SiOCN glass (H atomic fraction 11%, model stoichiometry Si₄₀O₄₀N₁₈C₁₀H₁₄), reaction Si-C + CH3OH → Si-OCH3 + H-C of one molecule with one Si-C bond, mean over 3 typical bonds by r2SCAN+rVV10 (remark: barely checked against measurements; the glass is a bond-switching model; probably about 0.2 eV too low, to judge by coupled cluster on molecules) -> TS energy (relative to the isolated molecule and bare glass) 2.24 eV, Ea (from the molecule's lowest state next to the bond) 2.79 eV
Si₂H₆* + Br* ⟶ SiH₃SiH₂* + HBr* over the Si-terminated tetragonal-phase MoSi₂(112) slab precovered with 6.5 Br atoms per nm², 1.24 nm² cell by rev-vdW-DF2 (remark: the layer has a lower arrangement that the search missed; the barrier may be too high, as the path starts above the reactants' lowest state; the surface itself rearranges; the layer rearranges into a higher form than its reference, and a lower one may exist) -> dTS(Si-H), breaking bond 1.88 angstrom, length of the forming H-Br bond in the transition state 1.71 angstrom, modulus of the imaginary harmonic frequency of the transition structure on a rigid slab 531 cm-1, transition-state net Bader charge of the adsorbate -0.12 e, zero-point energy correction to the forward activation energy -0.10 eV
HCHO* → CH₂* + O* on η2-CuAl(001) (Al/Cu-terminated, axis convention b < c < a) by optB88-vdW//rev-vdW-DF2 (remark: the same calculation in rev-vdW-DF2 missed its lab check) -> Ea from the adsorbed reactant 0.86 eV, saddle-point energy with respect to the gaseous reactant -1.46 eV
polar Pca2₁ phase of Hf₀.₇₅Zr₀.₂₅O₂ with 6.25 cat.% Ge, stress-free, one quasi-random Hf23Zr7Ge2O64 cell, single domain, axis 1 the long one and 3 along the polarization as counted from fluorite by HSE06 (remark: not checked against measurements) -> C44 88 GPa, C55 49 GPa, C66 102 GPa
(C, O)-codoped wurtzite Al₀.₇₅Sc₀.₂₅N (4.17% and 4.17% of anion sites, respectively), stress-free, one quasi-random Al36Sc12C2N44O2 cell, lowest unconstrained path found for polarization reversal in 48 formula units by HSE06 on r2SCAN+rVV10 geometries (remark: not checked against measurements) -> activation barrier for ferroelectric switching 60.8 meV per formula unit
ordered Hf₀.₅Zr₀.₅O₂ (space group Pc, monoclinic), oxygen–zirconium divacancy (V_O–V_Zr), on the O site with 2 Hf + 2 Zr neighbours at a mean 2.19 Å, net spin 0 μB at charge +2 and 1 μB at charge +1, in a metastable form at charge +1 by HSE06 -> transition level ε(2+/+) measured from the VBM 1.44 eV, transition level ε(2+/+) measured down from the CBM 4.18 eV
reaction Ir(cod)(Cp)* + H* → Ir(cod)* + CpH* on Ir(211) precovered with 5.5 H per nm², 1.82 nm² cell, cod: 1,5-cyclooctadiene by harmonic transition-state theory on RPBE//rev-vdW-DF2 (remark: an adsorbate's ring lies on the surface, and has nearly left its metal; the barrier may be far too high, as the path may not begin at the reactant's lowest pose; the path may rise further; the barrier may be too low, as DFT didn't follow the whole path; only an estimate, as no saddle converged; may be too fast, as any rise to the separated fragments isn't counted) -> log10(kf/s⁻¹) at 200 °C, per site at unit coverages 4.3, log10(kf/s⁻¹) at 300 °C, per site at unit coverages 5.9, log10(kf/s⁻¹) at 400 °C, per site at unit coverages 7.1
ordered GeSe₀.₂₅S₀.₇₅ (space group P1̄, triclinic), fluorine at the selenium position (F_Se), an ordered alloy by DD-RSH-CAM (remark: this method missed its lab check) -> highest stable charge state 1 e, lower end of the stable charge-state range -1 e
alpha-quartz SiO₂, phosphorus–phosphorus complex (P_Si–P_Si), net spin 0 μB at charge +2 and 1 μB at charge +1 by r2SCAN (remark: one charge is never the lowest (negative U); the pair isn't bound at some charges; one vibration describes it poorly; such values missed their lab check) -> HR factor, q = +2, starting at the q = +1 geometry 89, effective phonon frequency ħΩ for charge state +2 in the +2/+1 configuration coordinate diagram 38 meV, effective phonon frequency ħΩ for charge state +1 in the +2/+1 configuration coordinate diagram 34 meV
HfSiO4 (space group I41/amd), N on O's site next to Si on Hf's site, charge +3, atom: O with 1 N at 1.46 Å, 1 Si at 1.74 Å and 1 Hf at 2.28 Å, 1.5 Å from the defect by HSE06 ΔSCF on r2SCAN geometries (remark: such values missed their lab check) -> ΔEB(O 1s) relative to the perfect crystal 3.35 eV
Al₇BN₈ (space group Cm, monoclinic), gadolinium at the boron position (Gd_B), an ordered alloy by r2SCAN with HSE06 band edges + a polaron self-interaction correction (remark: the carriers may be the host's own; such peaks were too low in GaN) -> emission maximum assuming radiative electron capture by a center of charge +1 4.27 eV
antipolar o-HfO₂ (Pbca) with 6.25% of cation sites occupied by La and 6.25% by P, stress-free, one quasi-random Hf28La2P2O64 cell by r2SCAN+rVV10 -> effective coordination number of O 3.0, average bond length of O 2.057 angstrom